compound, theory, remark, result
SiH₃OC(CH₃)(CHC(CH₃)(O))(a) → SiH₂OC(CH₃)(CHC(CH₃)(O))(a) + H(a) on platinum(111), harmonic transition-state theory on optB88-vdW//rev-vdW-DF2, "the same calculation in rev-vdW-DF2 missed its lab check on barriers; a lower, chelated state may have been missed; it probably has a faster way to split; the saddle is mainly another motion than the bond's breaking", "200 °C forward rate constant, log10(k/s⁻¹) 12.1; 300 °C forward rate constant, log10(k/s⁻¹) 12.1; 400 °C forward rate constant, log10(k/s⁻¹) 12.2"
the gas-phase dissociation SnCl → Sn + Cl, B2GP-PLYP-D3(BJ)//ωB97X-D3(BJ), not checked against measurements; an atom's spin-orbit lowering may be too small, bond dissociation energy at 0 K 3.85 eV